Calculated properties

crystal; case; theory; remark; atomic s spin population ρs in the PAW sphere [electrons]; p-orbital spin population in the atom's PAW sphere [electrons]
amorphous form of InGaZnO4; "O atom (neighbours Zn at 1.93 Å (which has 4 O), Zn at 1.99 Å (4 O), Zn at 2.17 Å (4 O), In at 2.21 Å (4 O); 2.41 Å from the defect) at an O vacancy holding two H (charge +1; as two H on metals; the missing O was bonded to 2 In, 1 Ga and 1 Zn; nearest metals In at 2.1 Å, Zn at 2.2 Å, Ga at 2.3 Å, In at 2.7 Å and Zn at 3.1 Å)"; LAK on r2SCAN geometries; "a learned potential made the glass; the structure isn't a minimum in HSE06; this form is never the stable one in HSE06"; 0.006; 0.133